{"compound": "ZrAu6In", "space_group": "Pmm2", "method": "r2SCAN", "bulk resistivity times mean free path along the axis where the product is largest [×10⁻¹⁶ Ω m²]": 20.9}